According to a mean-field microkinetic model on rev-vdW-DF2 (worse than guessing on published processes), a thermal ALD recipe for Ni₂Al₃ that doses cyclopentadienyl allyl nickel and then Al(CH₃)₃ onto the Al-terminated Ni₂Al₃(101̄1) substrate (doses: 10 Pa for 2 s then 100 Pa for 10 s, with 5 s purges) (remark: this model missed its lab check; growth from the precursor alone may be false; the model has no sink for the precursor's carbon, so any that stays limits growth; no growth of Ni2Al3, with solid C favoured; that may be false, as this functional puts deposition too far uphill) has a net per-cycle Al growth at 100 °C of 0.00 atoms/nm², a net per-cycle Ni growth at 100 °C of 0.00 atoms/nm², a net per-cycle Al growth at 200 °C of 0.00 atoms/nm² and a net per-cycle Ni growth at 200 °C of 0.00 atoms/nm².
According to a mean-field microkinetic model on optB88-vdW//rev-vdW-DF2 (worse than guessing on published processes), the thermal ALD process for NiAl with NiCl₂ as the first precursor and Al(C₂H₅)₃ as the second reactant on Al-terminated NiAl(100) (doses: 10 Pa for 2 s then 100 Pa for 10 s, with 5 s purges) (remark: this model missed its lab check; depends on steps whose barriers are unknown; growth may be false or begin too cold, as the functionals may put it too far downhill; growth from the precursor alone may be false; self-limited growth; the cycles swing, perhaps falsely, and their mean is taken) has a net per-cycle Al growth at 100 °C of 8.9 atoms/nm² and a net per-cycle Ni growth at 100 °C of 9.4 atoms/nm².
At the level of a mean-field microkinetic model on r²SCAN+rVV10//rev-vdW-DF2 (worse than guessing on published processes), thermal ALD of CuAl on Al/Cu-terminated η2-CuAl(001) (axes b < c < a) from Cu(hfac)2, then Al(CH3CH(CH2)CH3)3 (doses: 10 Pa for 2 s then 100 Pa for 10 s, with 5 s purges, hfac: hexafluoroacetylacetonate) (remark: this model missed its lab check; the precursor already loosens a ligand as it lands; the model has no sink for the precursor's carbon, so any that stays limits growth; saturation is unsure, as dense layers rebuild the surface; no growth of CuAl, with solid Al2O3 favoured; that may be false, as this functional puts deposition too far uphill; the co-reactant alone keeps depositing its own metal) shows a net per-cycle Al growth at 100 °C of 0.00 atoms/nm², a net per-cycle Cu growth at 100 °C of 0.00 atoms/nm², a net per-cycle Al growth at 200 °C of 0.00 atoms/nm², a net per-cycle Cu growth at 200 °C of 0.00 atoms/nm², a net per-cycle Al growth at 300 °C of 0.00 atoms/nm² and a net per-cycle Cu growth at 300 °C of 0.00 atoms/nm².
According to a mean-field microkinetic model on optB88-vdW//rev-vdW-DF2 (worse than guessing on published processes), thermal ALD of CuAl2 on Al-terminated θ-CuAl2(001) from Cu(hfac)(cod), then AlI3, then H2 (doses: 10 Pa for 2 s then 100 Pa for 10 s then 100 Pa for 10 s, with 5 s purges, cod: 1,5-cyclooctadiene, hfac: hexafluoroacetylacetonate) (remark: this model missed its lab check; the precursor already loosens a ligand as it lands; the model has no sink for the precursor's carbon, so any that stays limits growth; saturation is unsure, as dense layers rebuild the surface; no growth of CuAl2, with solid Al2O3 favoured; that may be false, as this functional puts deposition too far uphill) has a net per-cycle Al growth at 100 °C of 0.00 atoms/nm², a net per-cycle Cu growth at 100 °C of 0.00 atoms/nm², a net per-cycle Al growth at 200 °C of -0.010 atoms/nm² and a net per-cycle Cu growth at 200 °C of 0.00 atoms/nm².